rev-vdW-DF2 predicts that Ag2AsF8 in C2/m (on the lattice of Ag2SbF8) has a mean distance to the nearest neighbour of 1.945 Å and a mean distance from the As site to its 6 nearest neighbours of 1.778 Å.
PBEsol gives Mg2 O3 Zn1 in P$\bar{3}$m1 an energy of formation of -2.3 eV/atom.
r²SCAN predicts that RaAg2SiTe4 in I222 has a volume of 34 Å³/atom.
PBEsol gives Mn6FeGaO2 in Fm-3m a density of states within about 0.2 eV of the Fermi level of 0.884 states/eV per atom, a spin polarisation near the Fermi level of -11.08 %, a shear modulus (Hill average) of 35.61 GPa, a Young's modulus (Hill average) of 96.15 GPa, an elastic constant C11 of 178.8 GPa and an elastic constant C12 of 71.05 GPa.
r2SCAN+D3(BJ) predicts that C20H10N2 in P-1 (at 2 GPa) (remark: without LO-TO splitting) has a top optical phonon of 3245 cm-1.
GLLB-SC predicts that Na2 Se2 Sr1 in P$\bar{3}$m1 has a mean electron mass of 0.28 m_e.
r²SCAN gives CdSc2Zr in P4/mmm an energy of formation of -0.2 eV/atom.
HSE06 predicts that SC16 gallium arsenide (+1% [110] uniaxial strain) has a calculated band gap of 0.0 eV. Experiment gives unstrained GaAs (F-43m) a band gap of 1.35 eV (direct).
optB88-vdW predicts that Fe4 Ga2 Ni1 in R$\bar{3}$m (-1.5% equibiaxial strain in (0001)) has a net moment of 1.2 μB/atom.
PET-MAD-S 1.6 (machine-learned potential) gives Bi1 Na1 Zn1 in P4/nmm a volume of 26 Å³/atom.
PBEsol predicts that Ta6WSi in Pm-3 has a volume of 17 Å³/atom.
HSE06 predicts that B19 MoPt (-1% [100] uniaxial strain) has a density of states within about 0.2 eV of the Fermi level of 0.394 states/eV per atom, a mean Fermi velocity of 5.833 10⁵ m/s, an energy relative to the unstrained cell of 2.610 meV/atom and a uniaxial stress, positive in tension of -5.729 GPa.
r2SCAN-L gives Na2 Sb1 Te4 Y1 in P2/m a calculated band gap of 1.2 eV.
MACE-MPA-0 (machine-learned potential) predicts that Mo13 Nb3 in Amm2 has a bulk modulus of 296 GPa.
r²SCAN gives MgBe2Zn2S5 in R3m (R3m order with 10% unlike pairs) an energy relative to the R3m order with 20% unlike pairs of -3.565 meV/atom.
r2SCAN+D3(BJ) gives C$_{8}$H$_{10}$ClN$_{3}$O in P$\bar{1}$ a longest distance from N to its first shell of neighbours of 1.347 Å.
PET-OMAD-S (machine-learned potential) predicts that Ge1 Ta3 in I$\bar{4}$ (+3% equibiaxial strain in (001)) has a volume of 18 Å³/atom.
MACE-MPA-0 (machine-learned potential) predicts that Co1 Nb3 Ni2 Si3 in P3m1 has a shear modulus (Hill average) of 55.61 GPa, a Young's modulus (Hill average) of 149.9 GPa, an elastic constant C11 of 228.6 GPa, an elastic constant C12 of 121.5 GPa, an elastic constant C13 of 140.2 GPa and an elastic constant C33 of 219.7 GPa.
r²SCAN predicts that C1 Ge3 Si2 in P3m1 has a calculated band gap of 0.0 eV.
HSE06 predicts that RuP4 in C2221 has a calculated smallest direct gap of 1.940 eV. Experimentally, RuP4 (r, CdP4 type, P21/c) has a band gap of 0.38 eV (powder, 300 to 500 K, thermal gap, twice the resistivity activation energy, resistivity vs temperature).
PBEsol gives TiCr5Ga2 in P-4m2 a calculated band gap of 0.0 eV.
LDA predicts that Ba2 Hg1 O6 Ru1 in Fm$\bar{3}$m has a density of states within about 0.2 eV of the Fermi level of 0.561 states/eV per atom, a spin polarisation near the Fermi level of 91.17 % and a largest spin moment on one atom of 1.215 μB.
r²SCAN predicts that B2 Co3 Ni1 in Fmm2 has a net moment of 0.7 μB/atom.
r²SCAN gives Ag1 Cu2 La2 in Immm a density of 7.603 g/cm³, a mean distance to the nearest neighbour of 2.773 Å, a lattice constant a of 4.609 Å, a lattice constant b of 5.484 Å, a lattice constant c of 8.862 Å and a mean distance from the Ag site to its 4 nearest neighbours of 2.738 Å.